At the r2SCAN+rVV10 level, C4H10BClN2O [P-1] shows a stiffness coefficient c24 of -2.1 GPa, a stiffness coefficient c25 of 1.8 GPa, a stiffness coefficient c26 of -4.6 GPa, a stiffness coefficient c34 of -4.3 GPa, a stiffness coefficient c35 of -1.4 GPa and a stiffness coefficient c36 of -1.1 GPa.